- 4H-SiC [P63mc], F on C's site next to Ti on Si's site, 4H polytype, charge 0, spin 1/2, on the hexagonal site of Si and the quasi-cubic site of C, about Cs symmetry, nucleus: Ti with 3 C at 1.99 to 2.08 Å and 1 F at 2.02 Å, part of the defect and with the most spin: DD-PBE0 on HSE06 geometries Voronoi spin population of the atom 0.507 electrons
- baddeleyite-type HfO2, Ta dopant on a Hf site neighboring an Y dopant on a Hf site (Ta_Hf–Y_Hf), charge +1, spin 1/2, about C1 symmetry, nucleus: Y with 7 O at 2.16 to 2.37 Å, part of the defect, 2.37 Å from the atom with the most spin: DD-PBE0 on HSE06 geometries Voronoi spin population of the atom -0.004 electrons